Simulation summary

With r²SCAN, we obtain for Mo substituting for Si at the coincidence interface of tetragonal MoSi2(110) with Ti(0001) (most stable site, one antisite atom per 0.71 nm², matched at 4:9 surface cells, rotated by 0.1°, Ti strained by 2.8% and 2.5%) (remark: an idealized interface, with no sites tried inside the Ti; a lower, rearranged form isn't counted) a shortest Mo-Si bond length at the antisite atom of 2.58 Å, a shortest Mo-Mo bond length at the antisite atom of 2.60 Å, a shortest Mo-Ti bond length at the antisite atom of 2.62 Å, a m_Hirshfeld(Mo antisite) of 0.00 μ_B and a Voronoi polyhedron volume, Mo antisite of 14.6 Å^3.